According to HSE06, Sc$_{9}$O$_{3}$N$_{7}$ (space group Cm, monoclinic) has a computed least direct gap of 1.78 eV.
According to HSE06, CdAl$_{2}$GeP$_{4}$ (space group I-4, tetragonal) has a computed least direct gap of 1.96 eV.
According to HSE06, magnesium niobium nitride (Mg$_{2}$NbN$_{3}$) (space group Cmcm, orthorhombic) has a computed least direct gap of 1.35 eV.
According to HSE06, calcium zinc iron oxide (CaZn$_{3}$Fe$_{8}$O$_{16}$) (space group C2, monoclinic) has a computed least direct gap of 3.13 eV, a density of 5.07 g/cm³ and an energy above competing phases of 24 meV/atom.
At the HSE06 level, ReTiPb₂O₆ (space group No. 12) shows a computed least direct gap of 1.66 eV, a density of 9.98 g/cm³ and an energy above competing phases of 58 meV/atom.
According to HSE06, N$_{3}$S$_{4}$Cl (space group Cmcm, orthorhombic) has a computed least direct gap of 2.50 eV.
According to HSE06, Li2Si2O5·10H2O (space group Aea2) has a computed least direct gap of 7.11 eV.
At the r²SCAN+U level, mercury nickel oxide (HgNiO$_{2}$) (space group R-3m, rhombohedral) shows a computed least direct gap of 1.43 eV.
According to HSE06, yttrium rhenium oxide (Y$_{2}$Re$_{2}$O$_{7}$) (space group Fd-3m, cubic) has a computed least direct gap of 2.39 eV.
According to HSE06, BiRuO4 (space group P-1) has a computed least direct gap of 2.12 eV and a density of 7.02 g/cm³.
According to HSE06, AlSi2C2N (space group Cmc21) has a computed least direct gap of 4.33 eV.
At the HSE06 level, Sb$_{2}$O$_{5}$ (space group C2/c, monoclinic) shows a computed least direct gap of 2.36 eV.
According to HSE06, CoMnO$_{3}$(OH) (space group Pc, monoclinic) has a computed least direct gap of 2.87 eV.
According to r2SCAN, lanthanum molybdenum oxide (La$_{3}$MoO$_{6}$) (space group R-3, rhombohedral) has a computed least direct gap of 1.62 eV.
According to HSE06, AgMn₃AsTe₂ (space group No. 129) has a computed least direct gap of 1.76 eV and a computed band gap with spin-orbit coupling of 1.44 eV.
At the HSE06+D3 level, cobalt thorium chloride (CoThCl$_{6}$) (space group Pnna, orthorhombic) shows a computed least direct gap of 4.49 eV and a density of 3.55 g/cm³.
At the r2SCAN level, Cu4WO5 (space group I-4) shows a computed least direct gap of 0.86 eV.
According to r²SCAN+rVV10, rhodium niobium fluoride (RhNbF$_{8}$) (space group R-3m, rhombohedral) has a computed least direct gap of 1.52 eV.
At the PBE0 level, Na$_{4}$CaCd$_{3}$Zr$_{2}$O$_{10}$ (space group P-1, triclinic) shows a computed least direct gap of 5.00 eV and a density of 5.27 g/cm³.
According to HSE06, Cs5InTe4 (space group I222) has a computed least direct gap of 2.53 eV.
At the r²SCAN+U level, strontium oxide (SrO$_{2}$) (space group I4/mmm, tetragonal) shows a computed least direct gap of 3.48 eV.
At the r2SCAN level, PbBeF6 (space group P-1) shows a computed least direct gap of 3.22 eV.
According to r2SCAN, LuSbO$_{4}$ (space group P2$_{1}$/c, monoclinic) (non-spin-polarized) has a computed least direct gap of 3.19 eV.
According to HSE06, iron tantalum oxide (Fe$_{7}$Ta$_{3}$O$_{18}$) (space group P312, trigonal) has a computed least direct gap of 3.06 eV.